{"compound": "amorphous SiO2", "system": "one H2O molecule, at one cell's bottleneck, in a ring of 11 Si and 11 O atoms, centred 2.18 Å from the nearest atom of the undisturbed glass, closest contact H to O 1.71 Å", "method": "r²SCAN+rVV10", "remark": "a learned potential made the glass; a lower path may be missing; the top is approximate, as no saddle converged", "length of the hop over the barrier [Å]": 4.1, "largest net move of an atom of the glass in the hop over the barrier [Å]": 0.3, "barrier of that single hop from its shallower side (at coarser settings) [eV]": 0.28, "barrier of that single hop from its deeper side (at coarser settings) [eV]": 0.59}